Computed values

compound & space group & case & functional & calculated surface bandgap E$_{g}$ [eV] \\
\hline
C16H12CoN6S2 & C2/c & (110) surface, ending in S over H and CH2 & r2SCAN+rVV10 & 1.06 \\